Simulation summary

| Formula | Space group | Functional | Remark | E$_{f}$ [eV per atom] | experiment |
|---|---|---|---|---|---|
| OsC4O4 | Ibam | r2SCAN | doubtful: it includes the strain energy of another functional's geometry | -0.70 | - |
| ordered Mg$_{0.5}$Hg$_{0.5}$Te$_{0.5}$Se$_{0.5}$ | Cm | r2SCAN | - | -0.74 | - |
| BaTeI | Immm | rVV10 | - | -1.68 | - |
| AlAsO4 | F-43m | HSE06 | - | -2.06 | AlAsO4 (P3121): formation enthalpy = -1431.1 kJ/mol, or -2.4721 eV/atom (298.15 K) |
| LaRuSi$_{3}$ | I4mm | PET-MAD-S 1.6 (machine-learned potential) | - | -0.72 | - |
| BaCa$_{8}$As$_{5}$P | P1 | WC | doubtful: it includes the strain energy of another functional's geometry | -1.14 | - |
| ZrTaSi | P$\bar{6}$2m | PBEsol | - | -0.70 | - |
| Ba$_{2}$Rh$_{2}$Ga | R$\bar{3}$m | PBEsol | - | -0.43 | - |
| CsKO | R3m | MACE-MPA-0 (machine-learned potential) | doubtful: it relaxed to a cell whose proportions differ from the given one's by over 8% | -1.06 | - |
| LiTi2Ir3 | P4/mmm | SevenNet-l3i5 (machine-learned potential) | - | -0.80 | - |
| CuAl$_{3}$N$_{2}$S$_{2}$ | P$\bar{4}$m2 | r2SCAN | - | -1.15 | - |
| AlLa$_{2}$Y | I$\bar{4}$m2 | HSE06 | - | -0.15 | - |